DFT results

| crystal | space group | system | method | avg. screening shift (O 1s) [eV] |
|---|---|---|---|---|
| Ba6ZrO8 | Fm-3m | element: O | r2SCAN meta-GGA | 1.32 |
| ZrSnO4 | P2/c | element: O | r2SCAN meta-GGA | 1.60 |